First-principles data

MoSi2-type Pd2Hf (110) surface, 4.8 Å thick layer by PBE => calculated band-gap energy 0.0 eV